Compound & Functional & Remark & ΔE$_{sub}$ of Sb relative to the most stable Sb state there [eV] & Relative energy of the substitutional Sb–vacancy pair on Ir sites, referenced to the most stable Sb state there [eV] \\
\hline
Sb diffusion along the Σ11 (113)[1-10] symmetric tilt grain boundary in fcc Ir & r2SCAN meta-GGA & this method missed its lab check & 0.00 & 0.57 \\